First-principles data

## Rb2AgInBr4 in P2/m
PBEsol results
remark: without LO-TO splitting
ω_max(Γ): 119 1/cm

## Sn4TiS4Se6 in P3m1, +0.75% equibiaxial strain in (0001)
rVV10 results
energy difference ΔE with respect to the unstrained lattice: 1.002 meV per atom
mean in-plane stress σ_∥ (positive = tensile): 0.848 GPa

## Y2NiAg in Amm2, +4.5% shear strain between [001] and [100]
r²SCAN results
mean nearest-neighbour distance: 2.844 angstrom
minimum first-shell distance around Y: 2.932 angstrom
maximum first-shell bond length around yttrium: 3.083 angstrom

## MgYAlPb2 in P3m1
WC results
minimum optical phonon frequency ω_min at the Γ point (imaginary modes negative): 58.80 1/cm